{"formula": "orthorhombic NiGe", "sg": "Pnma", "case": "(001) surface, spin polarization neglected", "xc": "r²SCAN", "vacuum work function [eV]": 4.55}